DFT results

Pd$_2$Ni$_2$GeSi$_3$ [Pm], +0.75% uniaxial strain along [001] by DFT-PBE → volume 14.1 Å³/atom